DFT results

RPBE predicts that F/Cu(100) (single adatom) (remark: the same calculation in r2SCAN+rVV10 missed its lab check on barriers) has a minimum activation energy for surface diffusion by hopping of 0.092 eV.